We ran HISS on a vacant Si site near the interface of SiO2 on 4H-SiC(1-100) (at a depth of 3.8 Å in the 4H-SiC from interface 2, site bound to 4 C) (remark: one site in one model; the defect moves or rebonds away from this site; the same calculation in HSE06 missed its lab check) and found that its U_eff (q = +1) is 0.81 eV, its U_eff (q = 0) is 0.25 eV and its U_eff (q = -1) is 0.43 eV.